SnCu₄Mg₄Sb₃ (space group P4̄3m) by DFT (PBEsol) -> mass density 5.943 g/cm^3, average nearest-neighbor distance ⟨d_NN⟩ 2.663 Å, unit cell dimension a 6.157 Å, mean bond length at the Sn site for 4-fold coordination 2.657 Å, mean bond length at the Sb site for 4-fold coordination 2.669 Å
AgTlSe (space group P4/nmm) by hybrid DFT (HSE06) -> mass density 8.079 g/cm^3, average nearest-neighbor distance ⟨d_NN⟩ 2.948 Å, unit cell dimension a 4.367 Å, c-axis length 8.432 Å, Tl-site bond length averaged over the 9 nearest neighbours 3.469 Å; vs experiment: AgTlSe (TiNiSi type, Pnma): density 8.93 g/cm³ (X-ray diffraction)
Mg₃SrS₄ (space group Cmmm) by DFT (r2SCAN) -> mass density 2.993 g/cm^3, average nearest-neighbor distance ⟨d_NN⟩ 2.646 Å, unit cell dimension a 7.704 Å, unit-cell parameter b 10.84 Å, c-axis length 3.839 Å, Mg-site bond length averaged over the 6 nearest neighbours 2.675 Å
ZnHg₂MgTe₄ (space group R3m) by DFT (r2SCAN) -> mass density 6.239 g/cm^3, average nearest-neighbor distance ⟨d_NN⟩ 2.756 Å, unit cell dimension a 4.552 Å, c-axis length 44.55 Å, Mg-site bond length averaged over the 4 nearest neighbours 2.789 Å
NaF₂H (space group P6₃/mmc) by DFT (r2SCAN) -> mass density 2.217 g/cm^3, average nearest-neighbor distance ⟨d_NN⟩ 1.423 Å, unit cell dimension a 3.423 Å, c-axis length 9.153 Å, Na-site bond length averaged over the 6 nearest neighbours 2.288 Å; vs experiment: NaF2H (R-3m): density 2.14 g/cm³
Ga₆Sc₂HfLa₃ (space group Cmmm) by DFT (r2SCAN) -> mass density 6.857 g/cm^3, average nearest-neighbor distance ⟨d_NN⟩ 2.973 Å, unit cell dimension a 5.030 Å, unit-cell parameter b 15.03 Å, c-axis length 7.071 Å, mean bond length at the Sc site for 8-fold coordination 2.899 Å
Zn2SiO4 (space group Cmc21) by hybrid DFT (HSE06) -> mass density 5.898 g/cm^3, average nearest-neighbor distance ⟨d_NN⟩ 1.848 Å, unit cell dimension a 2.756 Å, unit-cell parameter b 9.576 Å, c-axis length 9.510 Å, mean bond length at the Zn site for 4-fold coordination 2.066 Å; vs experiment: Zn2SiO4 (willemite, R-3): density 4 g/cm³ (specific gravity)
Bi₄Te₄I₃Cl (space group Cm) by r2SCAN+D3(BJ) -> mass density 6.482 g/cm^3, average nearest-neighbor distance ⟨d_NN⟩ 3.075 Å, unit cell dimension a 28.79 Å, unit-cell parameter b 4.337 Å, c-axis length 7.491 Å, ∠(a, c) of the conventional cell 105.1 degrees
Ti2AgNiAl2 (space group P-6m2) by DFT (r2SCAN) -> mass density 5.786 g/cm^3, average nearest-neighbor distance ⟨d_NN⟩ 2.552 Å, unit cell dimension a 4.346 Å, c-axis length 5.549 Å, Ag-site bond length averaged over the 11 nearest neighbours 2.771 Å
H₂AlCoO₄ (space group Cm) by r2SCAN+rVV10 -> mass density 4.003 g/cm^3, average nearest-neighbor distance ⟨d_NN⟩ 1.445 Å, unit cell dimension a 11.83 Å, unit-cell parameter b 2.837 Å, c-axis length 3.755 Å, ∠(a, c) of the conventional cell 90.34 degrees
AlFe₄Ge₃ (space group Im3̄m) by DFT (PBEsol) -> mass density 8.528 g/cm^3, average nearest-neighbor distance ⟨d_NN⟩ 2.456 Å, unit cell dimension a 5.671 Å, mean bond length at the Al site for 8-fold coordination 2.456 Å, mean bond length at the Ge site for 8-fold coordination 2.456 Å
AlCsTe₂ (space group C2/c) by DFT (r2SCAN) -> mass density 4.091 g/cm^3, average nearest-neighbor distance ⟨d_NN⟩ 2.976 Å, unit cell dimension a 8.319 Å, unit-cell parameter b 13.47 Å, c-axis length 6.570 Å, ∠(a, c) of the conventional cell 113.7 degrees
In₂Zr₂Sc₄ON (space group I4/mmm) by DFT (r2SCAN) -> mass density 5.814 g/cm^3, average nearest-neighbor distance ⟨d_NN⟩ 2.395 Å, unit cell dimension a 6.263 Å, c-axis length 9.055 Å, mean bond length at the O site for 6-fold coordination 2.251 Å, mean bond length at the N site for 6-fold coordination 2.210 Å
LaAl4 (space group I4/mmm) by DFT (PBEsol) -> mass density 3.950 g/cm^3, average nearest-neighbor distance ⟨d_NN⟩ 2.734 Å, unit cell dimension a 4.282 Å, c-axis length 11.32 Å, La-site bond length averaged over the 16 nearest neighbours 3.417 Å; vs experiment: density 4.08 g/cm³ (tetragonal, X-ray density), a = 4.431, c = 10.23 Å (BaAl4 type)
GaSc₇N₈ (space group Cmmm) by DFT (r2SCAN) -> mass density 4.616 g/cm^3, average nearest-neighbor distance ⟨d_NN⟩ 2.228 Å, unit cell dimension a 6.319 Å, unit-cell parameter b 8.941 Å, c-axis length 6.322 Å, Ga-site bond length averaged over the 6 nearest neighbours 2.223 Å
V₂Hf₂N₃ (space group Imm2) by DFT (r2SCAN) -> mass density 10.33 g/cm^3, average nearest-neighbor distance ⟨d_NN⟩ 2.079 Å, unit cell dimension a 4.258 Å, unit-cell parameter b 4.391 Å, c-axis length 8.612 Å, average V-site bond length (first coordination sphere) 2.128 Å
RhSrP (space group P6̄m2) by DFT (r2SCAN) -> mass density 5.707 g/cm^3, average nearest-neighbor distance ⟨d_NN⟩ 2.636 Å, unit cell dimension a 4.017 Å, c-axis length 4.611 Å, Rh-site bond length averaged over the 3 nearest neighbours 2.319 Å
Cu4Hg2SiGeS8 (space group Pm) by DFT (r2SCAN) -> mass density 5.373 g/cm^3, average nearest-neighbor distance ⟨d_NN⟩ 2.263 Å, unit cell dimension a 6.290 Å, unit-cell parameter b 7.658 Å, c-axis length 6.496 Å, ∠(a, c) of the conventional cell 90.06 degrees
rock-salt GaTe (space group Fm-3m) by DFT (r2SCAN) -> mass density 6.519 g/cm^3, average nearest-neighbor distance ⟨d_NN⟩ 2.929 Å, unit cell dimension a 5.858 Å, Ga-site bond length averaged over the 6 nearest neighbours 2.929 Å; vs experiment: GaTe (monoclinic, C2/m): density 5.44 g/cm³
In₂LuBa (space group P4/mmm) by DFT (r2SCAN) -> mass density 7.297 g/cm^3, average nearest-neighbor distance ⟨d_NN⟩ 3.317 Å, unit cell dimension a 3.903 Å, c-axis length 8.096 Å, Lu-site bond length averaged over the 8 nearest neighbours 3.194 Å
ZnBaOS (space group P3m1) by DFT (r2SCAN) -> mass density 4.858 g/cm^3, average nearest-neighbor distance ⟨d_NN⟩ 2.188 Å, unit cell dimension a 4.024 Å, c-axis length 6.112 Å, S-site bond length averaged over the 3 nearest neighbours 2.461 Å
Si₄C₃Ge (space group P4̄3m), (001)-plane biaxial strain: -1.5% by DFT (r2SCAN) -> mass density 3.699 g/cm^3, average nearest-neighbor distance ⟨d_NN⟩ 1.980 Å, d_min(Ge–first shell) 2.185 Å, maximum first-shell Ge–neighbour separation r_max 2.185 Å, strain perpendicular to the (001) plane 1.020 %
Ta2VC (space group P63/mmc) by DFT (r2SCAN) -> mass density 12.49 g/cm^3, average nearest-neighbor distance ⟨d_NN⟩ 2.348 Å, unit cell dimension a 3.038 Å, c-axis length 14.13 Å, Ta-site bond length averaged over the 3 nearest neighbours 2.186 Å
NbTa₃As₄Se₄ (space group Pm) by DFT (r2SCAN) -> mass density 8.951 g/cm^3, average nearest-neighbor distance ⟨d_NN⟩ 2.615 Å, unit cell dimension a 6.404 Å, unit-cell parameter b 5.073 Å, c-axis length 7.145 Å, ∠(a, c) of the conventional cell 90.03 degrees